Computed values

orthorhombic AsMg<sub>2</sub>Ni<sub>4</sub>P<sub>3</sub> [Amm2]
functional: DFT (PBEsol)
As–neighbour distance averaged over the 5 closest atoms: 2.345 Å